Calculated properties

Task: estimate the PET-OMat-S (machine-learned potential) result for SrMnSb2 (P4/nmm).
Answer: formation energy -0.44 eV/atom